Simulation summary

With DFT (r2SCAN), we obtain for a tetragonal Pt₈Ni(001) slab in I4/mmm (slab thickness = 3.9 Å) an average nearest-neighbor distance of 2.633 Å, a slab thickness between the outermost nuclei of 1.952 Å and a minimum distance between any two atoms of 2.587 Å.